First-principles data

HfSi<sub>4</sub>TaV<sub>2</sub> (space group Pmmm, orthorhombic), lattice fixed to that of HfTaTi<sub>2</sub>Si<sub>4</sub> by PBE (remark: doubtful: the average over energy may be far from the value at the Fermi level itself, and can even change the other way) => near-Fermi-level density of states (DOS, window half-width ≈ 0.2 eV) 0.644 states/eV per atom